Computed values

Calculations on Ca4Mg2As2BiSb [Cm] with r²SCAN yield a direction-averaged hole mass mh (harmonic mean) of 0.473 m_e and a ΔE_mix vs. Cmc21 Ca2MgAsSb and Cmc21 Ca2MgAsBi of 0.572 meV per atom. Calculations on CsK3V4N8 [P-4m2] with r²SCAN (remark: doubtful) yield a direction-averaged hole mass mh (harmonic mean) of 0.296 m_e. Calculations on Cs3RbCa2H8 [Amm2] with AK13 yield a direction-averaged hole mass mh (harmonic mean) of 2.579 m_e. With r²SCAN, we obtain for La3MnInS7 [P6_3] (remark: not the ground state) a direction-averaged hole mass mh (harmonic mean) of 3.110 m_e, a shear modulus (VRH average) of 28.12 GPa, a VRH Young's modulus of 71.86 GPa, a second-order elastic constant C11 of 97.85 GPa, a second-order elastic constant C12 of 31.47 GPa and a second-order elastic constant C13 of 40.33 GPa. With r2SCAN+rVV10, we obtain for a two-dimensional crystal of SnSSe [C2/c] (layer count 2) a direction-averaged hole mass mh (harmonic mean) of 0.517 m_e. With r²SCAN, we obtain for SnPb5S3Te2Se [Cm] (remark: doubtful) a direction-averaged hole mass mh (harmonic mean) of 0.223 m_e. With HSE12, we obtain for TlHfS2F [P2_1/m] (remark: doubtful) a direction-averaged hole mass mh (harmonic mean) of 0.591 m_e. Calculations on tin(IV) oxide [P6_3/mmc] with EV93 (remark: doubtful) yield a direction-averaged hole mass mh (harmonic mean) of 3.707 m_e. With GGA-PBEsol, we obtain for Cs2AgAuBr5Cl [Fmm2] a direction-averaged hole mass mh (harmonic mean) of 0.252 m_e and a ΔE_mix vs. I4/mmm Cs2AgAuCl6 and I4/mmm Cs2AgAuBr6 of 2.83 meV per atom. Calculations on Li2ZnSiSeSTe2 [P1] with LDA (remark: doubtful) yield a direction-averaged hole mass mh (harmonic mean) of 0.809 m_e. Calculations on CaPb2SnTe4 [P2/m] with r²SCAN (remark: doubtful) yield a direction-averaged hole mass mh (harmonic mean) of 0.093 m_e. With r²SCAN, we obtain for KNaTlPO4 [I-4] (remark: doubtful) a direction-averaged hole mass mh (harmonic mean) of 1.409 m_e. Calculations on Y2STe2 [R3m] with r2SCAN+D3(BJ) yield a direction-averaged hole mass mh (harmonic mean) of 0.474 m_e. With r2SCAN+D3(BJ)+SOC, we obtain for Rh2As2TeSe [P21] a direction-averaged hole mass mh (harmonic mean) of 0.306 m_e and a ΔE_mix vs. P213 RhAsTe and P213 RhAsSe of 24.96 meV per atom. With r2SCAN+D3(BJ), we obtain for AgCrO3F [C2/m] (remark: doubtful) a direction-averaged hole mass mh (harmonic mean) of 2.583 m_e. With rMGGAC, we obtain for Ta2Te8ICl [P1] a direction-averaged hole mass mh (harmonic mean) of 0.692 m_e. Calculations on Zn2HgIn3P3S3 [Cm] with WC yield a direction-averaged hole mass mh (harmonic mean) of 0.187 m_e. With GGA-PBEsol, we obtain for Ca2Ti3PbO10 [P-1] a direction-averaged hole mass mh (harmonic mean) of 4.311 m_e and a ΔE_mix vs. P-1 CaTi2O5 and P-1 CaPb2O5 of 10.56 meV per atom. With HSE03+SOC, we obtain for CuBSSe [I2_12_12_1] a direction-averaged hole mass mh (harmonic mean) of 0.505 m_e, a shear modulus (VRH average) of 56.51 GPa, a VRH Young's modulus of 143.2 GPa, a Voigt-Reuss-Hill Poisson ratio ν_VRH of 0.267, an isotropic aggregate VP of 5.992 km/s and a transverse wave speed cT in a polycrystalline solid of 3.378 km/s. With TASK, we obtain for Cd4HgS5 [Imm2] a direction-averaged hole mass mh (harmonic mean) of 0.456 m_e. Calculations on Pb2GeBr6 [P-31m] with vdW-DF3-opt1 yield a direction-averaged hole mass mh (harmonic mean) of 0.855 m_e. Calculations on Cd2Si2As3P [C2] with r²SCAN yield a direction-averaged hole mass mh (harmonic mean) of 0.195 m_e, a highest zone-center phonon frequency of the computed cell of 451.4 cm-1 and a ΔE_mix vs. I-42d CdSiP2 and I-42d CdSiAs2 of 2.892 meV per atom. Calculations on RbKC2 [Pnma] with GGA-PBEsol (remark: doubtful) yield a direction-averaged hole mass mh (harmonic mean) of 2.084 m_e. With r²SCAN, we obtain for Ba3Ca3AsP5 [R3] a direction-averaged hole mass mh (harmonic mean) of 0.733 m_e, a shear modulus (VRH average) of 27.67 GPa, a VRH Young's modulus of 69.13 GPa, a ΔE_mix vs. P-6m2 BaCaAs2 and P-6m2 BaCaP2 of 3.612 meV per atom, a Voigt-Reuss-Hill Poisson ratio ν_VRH of 0.249 and an isotropic aggregate VP of 4.816 km/s. Calculations on Rb2PdI6 [I4/m] with r²SCAN (remark: doubtful) yield a direction-averaged hole mass mh (harmonic mean) of 1.027 m_e. Calculations on Ga4Ge2SeS [I-4] with mBEEF (remark: doubtful: the cell isn't fully relaxed) yield a direction-averaged hole mass mh (harmonic mean) of 0.214 m_e and a ΔE_mix vs. I-42d Ga2GeS and I-42d Ga2GeSe of 1.800 meV per atom. Calculations on InAlGaN3 [Pmn2_1] with GGA-PBEsol yield a direction-averaged hole mass mh (harmonic mean) of 0.559 m_e and a ΔE_mix vs. Pmn21 InGa2N3 and Pmn21 InAl2N3 of -7.187 meV per atom. Calculations on diindium trisulfide [Cmc2_1] with rVV10 (remark: doubtful) yield a direction-averaged hole mass mh (harmonic mean) of 0.797 m_e. Calculations on HgZn2S3 [R3m] with r²SCAN yield a direction-averaged hole mass mh (harmonic mean) of 0.415 m_e. Calculations on BaCaAs2 [P-6m2] with r2SCAN+D4 (remark: doubtful: the gap is so narrow that the bands may be inverted) yield a direction-averaged hole mass mh (harmonic mean) of 0.682 m_e. Calculations on Tl4InBr5 [I4/m] with SCAN+rVV10 yield a direction-averaged hole mass mh (harmonic mean) of 0.553 m_e. Calculations on Be4SeO7 [R3] with r²SCAN (remark: doubtful) yield a direction-averaged hole mass mh (harmonic mean) of 2.325 m_e.